Relaxed structures from a DFT study of randomly placed C atoms on Ru sites in RuSi (Pm-3m); 6.1 per 100 lattice sites, or 12% of the Ru sites

They can include metastable forms, forms that only their symmetry keeps from distorting, and reference structures, such as a clean host or a free molecule. Many lattices were held, and may come from another functional. Learned potentials proposed many of the starting structures, and made any amorphous part.

A periodic cell (13 C, 93 Ru and 106 Si atoms), relaxed in PBEsol with the lattice free:
212
Lattice="0.066 -11.6959 5.8779 2.9696 -5.8206 -11.6685 14.6319 2.8247 2.9058" pbc="T T T"
Si 4.428 -7.283 -10.267
Ru 5.926 -8.903 -8.82
Ru 3.007 -8.841 -8.782
Ru 3.024 -5.852 -8.716
Ru 8.903 -5.895 -8.703
Ru 11.81 -5.891 -8.746
Ru 5.925 -5.991 -8.645
Si 16.067 -4.03 -7.603
Si 4.455 -7.503 -7.417
Si 4.453 -10.329 -7.31
Si 7.397 -10.23 -7.35
Si 13.236 -7.409 -7.292
Si 10.261 -7.331 -7.303
C 16.161 -5.845 -7.308
Si 7.538 -4.465 -7.323
Si 10.334 -4.448 -7.317
Si 13.263 -4.404 -7.302
Si 4.493 -13.289 -7.198
Si 7.365 -7.321 -7.224
Si 4.887 -5.096 -6.775
C 4.897 -3.312 -6.351
Ru 8.902 -11.645 -6.008
Ru 8.892 -2.943 -5.957
Ru 2.996 -8.785 -5.92
Ru 5.913 -8.826 -5.892
Ru 11.835 -3.068 -5.868
Ru 14.781 -3.045 -5.858
Ru 11.792 -11.797 -5.845
Ru 2.95 -11.683 -5.78
Ru 11.76 -8.867 -5.834
Ru 8.837 -8.759 -5.846
Ru 14.68 -8.792 -5.837
Ru 11.801 -5.96 -5.849
Ru 8.864 -5.87 -5.803
Ru 14.678 -5.917 -5.834
Ru 2.796 -2.974 -5.791
Ru 3.027 -14.593 -5.676
Ru 5.843 -11.75 -5.725
Ru 2.765 -5.856 -5.745
C 7.174 -13.447 -5.375
C 4.884 -5.671 -4.972
Si 13.448 -13.313 -4.695
Si 7.003 -15.23 -4.624
Si 4.777 -3.894 -4.552
Si 7.302 -7.265 -4.471
Si 10.467 -13.241 -4.368
Si 13.261 -10.322 -4.392
Si 7.137 -10.184 -4.381
Si 4.486 -7.394 -4.403
Si 10.288 -7.427 -4.381
Si 13.232 -7.419 -4.385
Si 16.15 -7.443 -4.357
Si 10.378 -4.555 -4.391
Si 13.231 -4.492 -4.393
Si 16.168 -4.458 -4.361
Si 16.16 -1.578 -4.361
Si 10.45 -10.411 -4.339
Si 4.414 -10.278 -4.336
Si 1.472 -4.367 -4.311
Si 13.116 -1.535 -4.325
Si 4.54 -16.038 -4.166
Si 4.447 -13.179 -4.237
Si 16.164 -10.31 -4.177
C 8.729 -10.982 -3.916
Si 7.873 -12.646 -3.768
Si 8.027 -3.9 -3.821
C 9.612 -2.851 -3.803
Ru 2.977 -8.716 -3.07
Ru 5.909 -8.817 -2.975
Ru 14.681 -5.934 -2.99
Ru 14.556 -3.01 -2.959
Ru 11.788 -14.709 -2.906
Ru 8.901 -14.649 -2.928
C 13.336 -13.27 -2.912
Ru 11.822 -11.775 -2.866
Ru 8.819 -8.928 -2.913
Ru 11.754 -8.897 -2.938
Ru 14.684 -8.821 -2.934
Ru 8.814 -5.999 -2.902
Ru 11.745 -5.98 -2.946
Ru 5.875 -5.874 -2.925
Ru 11.675 -3.051 -2.91
Ru 3.027 -2.937 -2.868
Ru 6.047 -2.921 -2.874
Ru 2.967 -14.544 -2.795
Ru 14.718 -11.673 -2.825
Ru 2.952 -11.609 -2.821
Ru 2.872 -5.848 -2.755
Ru 5.835 -11.833 -2.738
Ru 5.917 -14.771 -2.533
C 9.574 -0.311 -2.121
Si 1.363 -7.3 -1.63
Si 10.267 -10.404 -1.477
Si 10.237 -7.446 -1.481
Si 13.216 -7.443 -1.484
Si 7.28 -7.33 -1.513
Si 10.226 -4.495 -1.47
Si 13.187 -4.497 -1.504
Si 16.111 -4.523 -1.485
Si 4.453 -4.377 -1.508
Si 7.395 -4.438 -1.451
Si 13.175 -1.582 -1.472
Si 7.463 -13.196 -1.4
Si 16.223 -13.2 -1.406
Si 10.294 -13.136 -1.448
Si 13.249 -10.351 -1.377
Si 7.359 -10.285 -1.421
Si 16.143 -7.441 -1.375
Si 1.346 -1.563 -1.367
Si 1.69 -13.03 -1.325
Si 4.569 -10.365 -1.346
Si 16.19 -10.322 -1.327
Si 1.485 -4.375 -1.312
Si 10.379 -1.746 -1.284
Si 7.352 -1.468 -1.329
Si 4.415 -1.409 -1.347
Si 4.564 -13.292 -1.189
Si 13.359 -13.29 -1.123
C 3.802 -8.655 -1.005
Si 2.26 -9.787 -0.842
Si 3.874 -6.802 -0.812
Ru 14.617 -8.93 -0.052
Ru 5.926 -8.749 -0.064
Ru 11.722 -5.983 -0.062
Ru 14.621 -5.943 -0.137
Ru 14.611 -3.027 -0.062
Ru 11.812 -11.817 0.027
Ru 11.707 -8.903 -0.049
Ru 8.79 -8.829 0
Ru 8.827 -5.926 0.001
Ru 5.952 -5.798 -0.049
Ru 11.75 -3.103 0.037
Ru 8.821 -3.018 0.013
Ru 5.895 -2.91 0.019
Ru 2.973 -2.817 0.002
Ru 8.917 -0.112 0.039
Ru 5.994 0 0.031
Ru 3.179 -11.832 0.13
Ru 14.736 -11.845 0.086
Ru 6.041 -11.662 0.126
Ru 8.877 -11.742 0.063
Ru 11.831 -0.19 0.073
Ru 14.722 -0.15 0.057
Ru 3.102 0.223 0.135
C 3.041 -6.435 0.882
Si 7.114 -13.466 1.134
Si 4.065 -4.647 1.172
Si 1.382 -4.365 1.319
Si 10.26 -10.217 1.435
Si 1.52 -7.414 1.418
Si 10.278 -7.386 1.421
Si 13.172 -7.356 1.353
Si 7.34 -7.343 1.446
Si 13.207 -4.553 1.396
Si 7.349 1.373 1.448
Si 10.334 1.441 1.442
Si 1.59 -13.174 1.538
Si 13.059 -10.351 1.5
Si 10.274 -4.506 1.462
Si 7.319 -4.41 1.477
Si 10.291 -1.551 1.495
Si 7.366 -1.495 1.467
Si 13.291 -1.51 1.512
Si 4.487 -1.447 1.487
Si 13.13 1.581 1.522
Si 4.474 -10.58 1.63
Si 7.364 -10.233 1.588
Si 4.637 -7.133 1.563
Si 4.446 -13.107 1.715
Si 1.41 -10.083 1.708
C 4.635 -8.859 1.691
Si 9.631 -12.71 2.051
C 14.662 -9.665 2.149
Ru 14.815 -6.02 2.716
Ru 11.726 -5.911 2.842
Ru 8.78 -8.754 2.896
Ru 11.691 -8.829 2.863
Ru 0.075 -5.957 2.924
Ru 8.83 -5.879 2.921
Ru 5.931 -5.84 2.892
Ru 14.59 -3.099 2.852
Ru 8.814 -2.978 2.921
Ru 11.707 -3.021 2.911
Ru 5.895 -2.945 2.93
Ru 11.691 -0.042 2.914
Ru 11.792 -11.819 2.993
Ru 14.651 -11.81 2.987
Ru 5.952 -11.751 3.084
Ru 2.947 -11.723 3.094
Ru 2.965 -8.83 3.07
Ru 3.014 -5.985 3.099
Si 14.123 -8.335 3.419
Si 7.265 -10.112 4.248
Si 13.342 -4.768 4.152
Si 10.197 -10.25 4.26
Si 7.285 -7.364 4.251
Si 10.285 -4.462 4.346
Si 13.24 -1.86 4.329
Si 4.574 -10.209 4.414
Si 4.514 -7.445 4.37
Si 10.396 -7.363 4.353
Si 7.373 -4.404 4.379
Si 13.223 -10.452 4.48
Si 1.787 -9.994 4.747
Ru 11.752 -9.018 5.748
Ru 14.69 -8.96 5.763
Ru 8.884 -8.901 5.813
Ru 6.068 -8.766 5.829
Ru 11.666 -5.842 5.836
Ru 0.266 -11.64 5.88
C 13.813 -5.212 5.869
Si 13.85 -6.908 6.681

A periodic cell (13 C, 93 Ru and 106 Si atoms), relaxed in PBEsol with the lattice free:
212
Lattice="0.0582 -11.6928 5.8659 2.9799 -5.8319 -11.674 14.611 2.8285 2.8897" pbc="T T T"
Si 4.447 -7.277 -10.257
Ru 5.928 -8.897 -8.818
Ru 3.011 -8.835 -8.76
Ru 11.812 -5.897 -8.784
Ru 3.024 -5.877 -8.749
Ru 8.907 -5.907 -8.727
Ru 5.93 -5.988 -8.646
Si 16.036 -4.046 -7.62
Si 7.396 -10.242 -7.355
Si 4.451 -7.496 -7.396
Si 4.459 -10.334 -7.326
Si 13.236 -7.426 -7.317
Si 10.263 -7.346 -7.329
C 16.158 -5.85 -7.319
Si 7.552 -4.479 -7.347
Si 10.334 -4.459 -7.343
Si 13.258 -4.418 -7.329
Si 4.503 -13.286 -7.175
Si 7.372 -7.333 -7.244
Si 4.946 -5.121 -6.748
C 4.874 -3.333 -6.373
Ru 8.921 -11.674 -6.037
Ru 8.89 -2.949 -5.992
Ru 11.81 -11.804 -5.872
Ru 11.767 -8.881 -5.854
Ru 3.007 -8.803 -5.879
Ru 5.921 -8.825 -5.898
Ru 8.848 -8.775 -5.875
Ru 14.686 -8.821 -5.878
Ru 11.803 -5.976 -5.877
Ru 14.673 -5.937 -5.852
Ru 11.823 -3.082 -5.894
Ru 14.759 -3.056 -5.874
Ru 2.966 -11.703 -5.838
Ru 5.863 -11.746 -5.755
Ru 2.794 -5.882 -5.761
Ru 8.875 -5.885 -5.829
Ru 2.804 -2.983 -5.771
Ru 3.08 -14.59 -5.622
C 7.158 -13.471 -5.431
C 4.908 -5.689 -4.957
Si 6.994 -15.237 -4.663
Si 13.368 -13.299 -4.735
Si 4.747 -3.908 -4.551
Si 7.295 -7.252 -4.501
Si 10.447 -13.249 -4.419
Si 10.462 -10.413 -4.368
Si 4.416 -10.289 -4.364
Si 13.29 -10.341 -4.439
Si 7.135 -10.192 -4.387
Si 16.151 -7.475 -4.387
Si 4.46 -7.411 -4.366
Si 10.292 -7.437 -4.401
Si 13.234 -7.442 -4.402
Si 10.379 -4.575 -4.409
Si 13.229 -4.509 -4.416
Si 16.158 -4.47 -4.385
Si 16.15 -1.587 -4.368
Si 16.259 -10.425 -4.259
Si 1.482 -4.38 -4.324
Si 13.113 -1.544 -4.348
Si 4.551 -16.042 -4.182
Si 4.488 -13.208 -4.236
C 8.74 -10.975 -3.956
Si 8.029 -3.898 -3.857
Si 7.879 -12.648 -3.828
C 9.625 -2.864 -3.845
Ru 8.898 -14.656 -2.981
Ru 14.69 -8.891 -2.973
Ru 2.992 -8.764 -3.006
Ru 5.911 -8.836 -2.983
Ru 11.752 -5.991 -2.968
Ru 14.682 -5.97 -3.007
Ru 14.563 -3.022 -2.983
Ru 11.774 -14.713 -2.947
C 13.319 -13.281 -2.947
Ru 11.834 -11.774 -2.902
Ru 14.774 -11.757 -2.897
Ru 3.013 -11.7 -2.913
Ru 8.823 -8.922 -2.934
Ru 11.757 -8.906 -2.947
Ru 8.814 -5.999 -2.926
Ru 5.876 -5.893 -2.932
Ru 11.681 -3.058 -2.936
Ru 3.02 -2.967 -2.875
Ru 6.052 -2.926 -2.903
Ru 2.957 -14.587 -2.778
Ru 5.865 -11.836 -2.767
Ru 2.881 -5.866 -2.776
Ru 5.922 -14.775 -2.554
C 9.55 -0.336 -2.165
Si 1.375 -7.316 -1.649
Si 10.282 -13.134 -1.49
Si 10.268 -10.4 -1.502
Si 13.234 -7.462 -1.513
Si 10.24 -7.447 -1.503
Si 7.283 -7.347 -1.525
Si 10.23 -4.505 -1.492
Si 13.191 -4.507 -1.523
Si 16.122 -4.548 -1.498
Si 4.467 -4.366 -1.528
Si 7.409 -4.432 -1.487
Si 13.166 -1.572 -1.501
Si 7.466 -13.186 -1.436
Si 16.219 -13.204 -1.39
Si 1.705 -13.043 -1.368
Si 13.238 -10.355 -1.402
Si 4.513 -10.335 -1.432
Si 7.349 -10.277 -1.436
Si 16.18 -10.343 -1.373
Si 16.154 -7.461 -1.38
Si 1.354 -1.533 -1.381
Si 7.338 -1.457 -1.362
Si 4.407 -1.408 -1.371
Si 1.49 -4.357 -1.334
Si 10.36 -1.762 -1.328
Si 4.602 -13.295 -1.219
Si 13.331 -13.301 -1.155
C 3.79 -8.62 -0.917
Si 3.899 -6.761 -0.839
Si 2.301 -9.711 -0.518
Ru 14.619 -8.943 -0.081
Ru 5.893 -8.752 -0.068
Ru 11.729 -5.984 -0.079
Ru 14.62 -5.954 -0.148
Ru 5.987 -5.79 -0.078
Ru 14.604 -3.02 -0.094
Ru 3.211 -11.861 0.04
Ru 11.797 -11.82 -0.011
Ru 14.707 -11.848 0.044
Ru 8.872 -11.741 0.019
Ru 11.708 -8.899 -0.047
Ru 8.782 -8.83 -0.02
Ru 8.841 -5.928 -0.019
Ru 11.744 -3.088 0.01
Ru 8.811 -3.015 -0.009
Ru 5.88 -2.91 -0.008
Ru 2.953 -2.794 0
Ru 11.802 -0.162 0.023
Ru 8.9 -0.103 0
Ru 14.692 -0.119 0.033
Ru 5.971 -0.002 0.01
Ru 6.031 -11.647 0.088
Ru 3.063 0.224 0.138
C 3.109 -6.34 0.86
Si 7.108 -13.435 1.107
Si 4.118 -4.594 1.189
Si 1.549 -7.246 1.314
Si 1.38 -4.324 1.31
Si 10.262 -10.217 1.422
Si 10.283 -7.39 1.398
Si 13.184 -7.359 1.366
Si 7.336 -7.346 1.419
Si 13.204 -4.556 1.369
Si 10.265 -4.508 1.433
Si 7.354 -1.495 1.441
Si 7.334 1.372 1.421
Si 10.324 1.435 1.433
Si 1.587 -13.098 1.509
Si 13.062 -10.356 1.468
Si 4.658 -7.127 1.529
Si 7.319 -4.411 1.46
Si 10.274 -1.54 1.454
Si 13.265 -1.504 1.458
Si 4.473 -1.433 1.469
Si 13.209 1.44 1.477
Si 4.409 -10.583 1.591
Si 7.332 -10.212 1.553
Si 4.421 -13.113 1.681
C 4.475 -8.849 1.675
Si 9.629 -12.72 1.993
C 14.668 -9.653 2.117
Ru 14.776 -5.963 2.736
Ru 11.714 -5.911 2.823
Ru 14.58 -3.059 2.8
Ru 11.772 -11.817 2.944
Ru 11.711 -8.852 2.89
Ru 8.793 -8.755 2.867
Ru 0.066 -5.914 2.878
Ru 8.819 -5.88 2.905
Ru 5.919 -5.839 2.874
Ru 8.805 -2.975 2.899
Ru 11.692 -3.016 2.878
Ru 5.879 -2.949 2.899
Ru 11.682 -0.05 2.892
Ru 14.633 -11.799 2.953
Ru 5.933 -11.741 3.039
Ru 2.843 -8.837 3.011
Ru 2.971 -11.763 3.116
Ru 2.998 -5.971 3.078
Si 14.288 -8.294 3.415
Si 13.232 -4.635 4.135
Si 10.187 -10.276 4.231
Si 7.251 -10.121 4.202
Si 7.275 -7.374 4.215
Si 4.456 -7.473 4.315
Si 10.392 -7.368 4.318
Si 10.279 -4.473 4.329
Si 13.221 -1.845 4.29
Si 13.193 -10.378 4.419
Si 4.529 -10.213 4.363
Si 7.359 -4.397 4.354
Si 1.709 -10.044 4.676
Si 15.115 -6.571 5.198
Ru 0.186 -11.602 5.824
Ru 11.782 -8.967 5.814
Ru 8.88 -8.9 5.765
Ru 14.676 -8.901 5.765
Ru 6.045 -8.773 5.769
Ru 11.708 -5.874 5.813
C 13.872 -5.238 5.774
Si 13.187 -7.519 7.254

A periodic cell (13 C, 93 Ru and 106 Si atoms), relaxed in PBEsol with the lattice free:
212
Lattice="-2.9055 5.8466 -11.7408 2.8487 -11.6754 -5.8471 -14.5946 -2.9968 -0.0199" pbc="T T T"
Si -13.242 -7.458 -16.13
Si -7.466 -7.324 -16.087
Si -4.36 -7.218 -16.062
Si -1.514 -4.416 -16.098
Si -10.247 -7.419 -16
Si -5.118 -3.679 -15.948
Si -10.771 -4.028 -15.645
C -7.677 -8.664 -14.752
C -6.633 -3.855 -14.781
Ru -11.733 -8.995 -14.737
Ru -14.739 -6.061 -14.696
Ru -9.086 -5.704 -14.7
C -12.429 -4.044 -14.713
Ru -14.486 -3.123 -14.663
Ru -3.047 -2.966 -14.683
Ru -8.722 -2.854 -14.681
C -1.382 -7.294 -14.646
Ru -11.891 -6.194 -14.576
Ru -2.954 -5.858 -14.568
Ru -5.979 -6.02 -14.489
Si -13.398 -7.657 -13.425
Si -7.726 -7.361 -13.432
Si -10.226 -10.18 -13.321
Si -10.272 -1.476 -13.335
Si -4.432 -1.538 -13.263
Si -7.167 -1.445 -13.283
Si -13.122 -10.318 -13.218
Si -1.426 -4.431 -13.158
Si -12.991 -1.46 -13.195
Si -1.437 -1.446 -13.193
Si -10.457 1.176 -13.216
Si -6.947 1.527 -13.163
Si -4.232 1.47 -13.2
Si -10.396 -7.419 -13.144
Si -4.381 -7.277 -13.109
Si -4.342 -4.397 -13.143
Si -12.951 -4.384 -12.998
Si -10.113 -4.29 -13.034
Si -7.132 -4.302 -13.04
Si -1.396 -7.188 -12.862
Ru -14.667 -0.072 -11.882
Ru -8.621 -0.007 -11.868
Ru -11.642 2.845 -11.912
Ru -5.856 -8.773 -11.796
Ru 0.044 -8.709 -11.782
Ru -14.489 -5.908 -11.787
Ru -14.485 -3.003 -11.768
Ru -8.611 -2.898 -11.759
Ru -2.826 -2.935 -11.75
Ru -5.729 0.064 -11.752
Ru -14.509 2.893 -11.774
Ru -2.92 2.944 -11.797
Ru -8.704 2.963 -11.777
Ru -8.819 -8.689 -11.692
Ru -2.935 -8.688 -11.734
Ru -8.653 -5.804 -11.745
Ru -11.541 -2.768 -11.654
Ru -5.731 -2.843 -11.652
Ru -2.859 -0.035 -11.718
Ru -5.813 3.001 -11.746
Ru -5.756 -5.802 -11.595
Ru -2.865 -5.817 -11.623
Ru 0.071 -5.8 -11.636
Ru -11.519 -5.725 -11.626
Si -10.829 -9.769 -10.929
Si -10.612 -0.748 -10.775
C -12.485 -8.897 -10.705
C -11.561 0.893 -10.688
Si -4.216 4.474 -10.58
Si -7.319 -10.183 -10.355
Si -4.415 -10.194 -10.36
Si -16.015 -1.551 -10.395
Si -13.3 1.292 -10.382
Si -10.176 -7.258 -10.261
Si -7.236 -7.333 -10.292
Si -13.008 -7.171 -10.316
Si -13.092 -4.389 -10.251
Si -10.131 -4.294 -10.255
Si -13.138 -1.555 -10.264
Si -7.31 -1.458 -10.272
Si -4.267 -1.459 -10.273
Si -1.384 -1.481 -10.311
Si -16.076 1.386 -10.309
Si -7.188 1.426 -10.328
Si -4.285 1.458 -10.334
Si -13.211 -10.527 -10.24
Si -4.359 -7.363 -10.22
Si -7.271 -4.383 -10.245
Si -4.346 -4.408 -10.175
Si -1.409 -4.376 -10.231
Si -10.01 1.706 -10.172
Si -1.461 -7.417 -10.115
C -9.773 -10.709 -9.667
Ru -11.597 -11.73 -8.852
Ru -5.868 -8.873 -8.878
Ru -14.541 -5.899 -8.85
Ru -14.555 -0.161 -8.9
Ru -8.764 -0.062 -8.899
Ru -5.81 -0.047 -8.903
Ru -2.797 2.843 -8.855
Ru -2.898 -9.046 -8.774
Ru -8.762 -8.913 -8.836
Ru 0.058 -8.772 -8.785
Ru -8.714 -5.946 -8.83
Ru -0.026 -5.784 -8.754
Ru -14.586 -3.014 -8.833
Ru -8.705 -3.021 -8.797
Ru -5.777 -2.963 -8.757
Ru -2.866 -2.973 -8.836
Ru -2.87 -0.017 -8.828
Ru -5.648 2.849 -8.83
Ru -8.379 2.859 -8.841
Ru -2.929 -6.003 -8.699
Ru -11.623 -5.903 -8.743
Ru -5.831 -5.897 -8.699
Ru -11.66 -3.027 -8.735
Ru -11.669 -8.811 -8.626
Ru -11.673 -0.106 -8.622
Si -10.075 -10.403 -7.464
Si -10.34 1.659 -7.524
Si -10.137 -13.14 -7.363
Si -13.15 -7.365 -7.371
Si -7.316 -7.372 -7.358
Si -13.108 -4.456 -7.355
Si -13.105 -1.572 -7.364
Si -10.147 -1.484 -7.441
Si -4.284 -1.353 -7.416
Si -7.253 -1.334 -7.407
Si -7.189 1.469 -7.393
Si -7.297 -10.266 -7.283
Si 1.494 -10.189 -7.341
Si -10.225 -7.357 -7.313
Si -4.478 -7.368 -7.295
Si 1.4 -7.303 -7.342
Si -7.273 -4.521 -7.335
Si -10.198 -4.443 -7.334
Si -1.489 -4.429 -7.314
Si -1.458 -1.479 -7.316
Si -1.436 1.422 -7.348
Si -4.295 1.499 -7.281
Si -4.363 -4.447 -7.243
Si -1.546 -10.175 -7.081
Si -4.216 -10.145 -7.1
Si -1.857 -7.654 -6.875
C -6.628 -2.923 -6.606
Ru -5.761 -11.727 -5.969
Ru -5.876 -8.807 -5.968
Ru -2.97 -2.849 -5.983
Ru -14.528 -0.186 -5.983
Ru -5.792 0.097 -6.019
Ru -11.595 -11.758 -5.919
Ru 0.031 -11.659 -5.851
Ru -8.762 -8.763 -5.926
Ru 0.131 -8.765 -5.907
Ru -11.659 -5.909 -5.857
Ru -8.747 -5.861 -5.946
Ru -0.045 -5.874 -5.859
Ru -14.538 -3.069 -5.912
Ru -0.044 -2.962 -5.941
Ru -8.777 -2.921 -5.919
Ru -8.686 0.024 -5.928
Ru -2.853 0.07 -5.909
Ru -8.698 -11.696 -5.787
Ru -11.682 -8.85 -5.844
Ru -2.941 -5.762 -5.79
Ru -11.659 -2.939 -5.847
Ru -11.691 0.073 -5.764
Ru -5.841 -5.937 -5.66
Ru -2.893 -11.564 -5.566
Si -5.279 -2.343 -5.358
C -2.817 -7.886 -5.121
Si -10.206 -1.358 -4.724
Si -10.295 -10.308 -4.6
Si -4.711 -10.301 -4.483
Si -13.163 -7.669 -4.517
Si -10.212 -4.418 -4.477
Si -1.568 -4.272 -4.468
Si -1.505 -1.43 -4.495
Si -10.196 -7.457 -4.36
Si 1.461 -7.37 -4.381
Si -7.346 -4.461 -4.436
Si -13.044 -4.28 -4.354
Si -13.039 -1.446 -4.392
Si -7.463 -1.38 -4.425
Si -1.436 1.446 -4.436
Si -7.334 -7.369 -4.306
Si -4.402 -7.279 -4.27
Si -1.292 -7.184 -4.234
Si -4.759 0.604 -3.987
C -12.722 -6.021 -3.844
Si -4.865 -4.752 -3.755
Ru -8.856 -5.938 -3.062
Ru -3.079 -2.798 -3.072
Ru -5.932 -2.568 -3.05
Ru -8.74 -3.115 -3.033
Ru -14.527 -2.963 -3.012
Ru -0.2 -2.89 -3.016
C -10.072 -1.508 -2.991
C -4.451 -1.122 -3.034
Ru 0.107 -5.825 -2.872
Ru -2.789 -5.718 -2.898
Ru -11.637 -2.966 -2.928
Ru -2.726 0.064 -2.924
Si -12.639 -6.937 -2.159
C -5.777 -4.521 -1.952
Si -10.264 -4.54 -1.519
Si -13.08 -4.378 -1.531
Si -1.475 -1.479 -1.53
Si -7.347 -1.531 -1.432
Si -10.181 -1.414 -1.252
Si -4.443 -1.303 -1.209
Ru -14.492 -2.953 -0.116

A periodic cell (13 C, 93 Ru and 106 Si atoms), relaxed in PBEsol with the lattice free:
212
Lattice="0.0383 -5.8448 11.8001 -8.7564 8.7282 5.8519 -11.6301 -8.6728 -2.941" pbc="T T T"
Si -10.278 -7.314 -1.455
Si -13.117 -7.301 -1.382
Ru -8.732 -2.926 -0.063
Ru -8.781 -5.897 0.043
Ru -11.642 -5.807 0.01
Ru -11.633 -8.668 0.13
Ru -14.597 -5.878 0.098
Ru -5.843 -2.935 0.108
Ru -0.155 -0.072 0.133
Si -4.448 -1.442 1.175
Si -4.361 -4.368 1.392
Si -10.158 -4.328 1.421
Si -7.263 -4.326 1.429
Si -13.057 -1.455 1.396
Si -10.172 -1.377 1.439
Si -7.145 -1.311 1.449
Si -13.128 -7.296 1.488
Si -10.141 -7.299 1.543
Si -13.076 -4.381 1.507
Si -16.022 -4.307 1.488
Si -1.621 -1.546 1.604
C -5.625 -0.007 1.777
Si -3.903 0.759 2.093
C -3.184 -0.962 2.494
Ru -14.401 -0.02 2.808
Ru -11.596 -11.558 2.922
Ru -5.775 -5.851 2.865
Ru -11.591 -5.791 2.929
Ru -8.677 -5.791 2.933
Ru -17.432 -2.856 2.947
Ru -14.495 -2.91 2.916
Ru -11.58 -2.875 2.873
Ru -8.653 -2.883 2.865
Ru -11.592 0.058 2.881
Ru -8.789 2.986 2.949
Ru -11.544 -8.666 3.033
Ru -14.528 -5.777 2.986
Ru -8.732 0.072 2.96
Ru -5.895 2.969 3.022
Ru -8.654 -8.699 3.083
Si -16.432 0.779 3.71
C -3.359 -3.677 3.762
Si -3.882 -1.898 3.884
C -17.384 -0.814 3.937
Si -7.028 -4.18 3.994
Si -7.344 -1.381 4.231
Si -10.148 -4.347 4.339
Si -10.183 -1.399 4.347
Si -19.107 -1.328 4.328
Si -13.211 1.539 4.303
Si -13.027 -10.128 4.407
Si -13.045 -7.241 4.445
Si -7.155 -7.233 4.388
Si -13.037 -4.37 4.419
Si -15.997 -4.342 4.413
Si -15.74 -1.526 4.401
Si -13.009 -1.419 4.351
C -5.557 -1.444 4.417
Si -7.241 1.439 4.392
Si -10.191 1.502 4.38
C -16.071 2.461 4.43
Si -10.207 4.394 4.379
Si -7.27 4.41 4.402
Si -10.108 -10.171 4.487
Si -10.09 -7.239 4.497
Si -1.35 -1.378 4.533
Si -4.384 1.44 4.559
Si -4.668 -4.614 4.657
C -7.336 -4.307 5.786
Ru -11.612 -2.88 5.801
Ru -8.778 -2.842 5.82
Ru -14.506 -0.016 5.811
Ru -11.603 0.034 5.791
Ru -14.608 2.875 5.823
Ru -11.629 5.802 5.81
Ru -8.723 5.803 5.823
Ru -11.554 -11.584 5.869
Ru -14.518 -8.668 5.947
Ru -11.538 -8.691 5.911
Ru -14.53 -5.803 5.893
Ru -11.609 -5.772 5.856
Ru -8.713 -5.83 5.9
Ru -17.442 -2.944 5.94
Ru -14.518 -2.93 5.863
Ru -2.899 -2.846 5.903
Ru -8.684 -0.005 5.863
Ru -11.641 2.919 5.885
Ru -8.713 2.912 5.868
Ru -5.821 2.913 5.922
Ru -5.816 -2.849 5.957
Ru -17.475 -0.064 6.049
Ru -5.744 -0.005 5.959
Ru -2.82 0.041 5.986
Ru -8.54 -8.738 6.056
Si -6.884 -7.13 6.958
Si -13.023 -10.09 7.069
Si -13.057 -1.418 7.196
Si -13.058 1.478 7.25
Si -16.009 -4.383 7.324
Si -13.052 -4.398 7.33
Si -4.463 -4.41 7.302
Si -15.966 -1.46 7.329
Si -10.153 -1.46 7.327
Si -16.019 1.408 7.271
Si -7.287 1.453 7.348
Si -10.187 1.556 7.292
Si -10.197 4.432 7.297
Si -7.292 4.388 7.35
Si -10.102 -10.258 7.379
Si -15.974 -7.275 7.385
Si -12.985 -7.246 7.356
Si -10.157 -4.46 7.378
Si -1.661 -4.303 7.39
Si -18.903 -1.447 7.394
Si -7.314 -1.425 7.42
Si -4.329 -1.426 7.379
Si -4.365 1.444 7.389
Si -7.307 -4.401 7.612
Si -9.492 -7.888 8.043
Ru -5.864 -5.884 8.648
Ru -11.615 0.045 8.644
Ru -3.047 -5.868 8.682
Ru -11.607 -2.934 8.706
Ru -14.531 0.006 8.685
Ru -11.487 -11.735 8.83
C -13.381 -10.624 8.791
Ru -11.601 -8.776 8.828
Ru -17.427 -5.794 8.817
Ru -14.533 -5.829 8.809
Ru -11.648 -5.835 8.846
Ru -14.536 -2.936 8.758
Ru -8.726 -2.888 8.785
Ru -5.825 -2.915 8.841
Ru -2.95 -2.888 8.778
Ru -8.73 0.012 8.792
Ru -8.765 2.933 8.804
Ru -5.834 2.863 8.835
Ru -11.662 2.987 8.792
Ru -8.726 5.853 8.775
Ru -8.746 -11.795 8.892
Ru -14.568 -8.734 8.854
Ru -17.435 -2.892 8.856
Ru -5.822 -0.017 8.862
C -6.308 -9.548 9.013
Ru -8.782 -5.706 8.959
C -8.552 -7.825 9.679
Si -6.709 -7.811 9.724
Si -13.104 -1.444 9.842
Si -4.245 -7.304 10.219
Si -10.238 4.529 10.151
Si -10.17 -10.184 10.284
Si -7.407 -10.244 10.31
Si -15.955 -7.287 10.302
Si -13.083 -7.293 10.277
Si -15.902 -4.364 10.302
Si -12.995 -4.375 10.273
Si -7.304 -4.376 10.342
Si -10.233 -4.322 10.33
Si -4.396 -4.321 10.287
Si -15.978 -1.474 10.265
Si -7.342 -1.493 10.328
C -10.24 -0.154 10.269
Si -13.076 1.524 10.301
Si -7.296 1.474 10.306
Si -7.257 4.348 10.293
Si -10.243 -7.256 10.376
Si -18.678 -4.396 10.374
Si -4.399 -1.508 10.352
Si -10.257 1.669 10.396
Si -13.143 -10.271 10.561
Si -1.992 -3.696 10.841
Si -10.819 -1.829 10.79
Ru -5.819 -5.944 11.419
Ru -2.937 -5.705 11.588
C -12.624 -1.565 11.575
Ru -14.373 -0.075 11.569
Ru -14.458 -5.813 11.725
Ru -14.434 -2.875 11.74
Ru -5.956 -2.913 11.737
Ru -8.677 -0.019 11.733
Ru -11.693 2.999 11.687
Ru -8.731 2.953 11.667
Ru -14.514 -8.746 11.797
Ru -11.609 -8.748 11.754
Ru -17.335 -5.81 11.799
Ru -11.61 -5.8 11.764
Ru -17.356 -2.906 11.801
Ru -8.923 -2.865 11.784
Ru -5.81 -0.024 11.795
Ru -8.706 -5.759 11.895
Si -12.992 1.379 13.072
Si -18.97 -4.54 13.226
Si -15.87 -4.355 13.211
Si -10.219 -4.298 13.216
Si -7.199 1.403 13.215
Si -15.952 -7.229 13.257
Si -13.051 -4.234 13.266
Si -4.376 -1.619 13.255
Si -7.277 -1.47 13.26
Si -15.822 -1.436 13.268
Si -12.967 -1.384 13.327
Si -6.953 -4.569 13.396
Si -10.119 -1.406 13.36
Si -9.649 2.117 13.831
C -8.761 3.775 13.786
Ru -11.639 -0.022 14.741
Ru -5.778 -0.002 14.729
Ru -8.696 0.107 14.697
Ru -11.709 -2.873 14.794
Si -13.445 -1.329 15.848
Si -10.207 1.548 16.191
Si -7.329 1.585 16.158
